DFT results

With PET-OMAD-S (machine-learned potential), we obtain for MoZnSb (I4mm) a lowest zone-centre optic mode frequency (negative when imaginary) of 155.0 cm⁻¹.
With PET-OMAD-S (machine-learned potential), we obtain for In4P2AsSb (P3m1) (-1% biaxial strain in the (0001) plane) a lowest zone-centre optic mode frequency (negative when imaginary) of 30.47 cm⁻¹.
Calculations on alpha-Ti (P63/mmc) (+1% uniaxial strain along [11-20], other dimensions held) with MEAM (force field) (remark: without LO-TO splitting) yield a highest phonon wavenumber at q = 0 (without LO–TO splitting) of 253 cm⁻¹.
With DFT (r2SCAN), we obtain for Zr3VIn2C2 (P3m1) an enthalpy of formation of -0.71 eV/atom.
Calculations on Ge5SSe2Te2 (R-3m) with DFT (r2SCAN) yield a volume per atom of 23.4 Å^3/atom.
Calculations on InGaBi2S2 (Cm) with r2SCAN+D4 yield an electron effective mass m* of 0.18 m_e.
Calculations on Rb2HgSe (Fm-3m) with DFT (r2SCAN) (remark: without LO-TO splitting) yield a highest phonon wavenumber at q = 0 (without LO–TO splitting) of 87 cm⁻¹.
With DFT (PBEsol), we obtain for CdCN2 (R-3m) a Debye temperature from elastic constants of 320.0 K.
With PET-OMat-S+D3(BJ) (machine-learned potential), we obtain for RbLiSe (P-6m2) a c44 of 13.28 GPa, a ν (Hill average) of 0.230, a v_L (polycrystal) of 3.584 km s⁻¹, a polycrystalline transverse sound velocity of 2.124 km s⁻¹ and a Debye temperature from elastic constants of 233.1 K.
Calculations on TiZnB (P-3m1) with MACE-MPA-0 (machine-learned potential) yield a bulk modulus B_0 of 121 GPa.
With hybrid DFT (HSE06), we obtain for Fr2Rb2Ag4Te3Se (Cm) a theoretical energy band gap of 0.99 eV.
With DFT (PBEsol), we obtain for HgGaAlSe4 (I-4) a volume per atom of 25.3 Å^3/atom.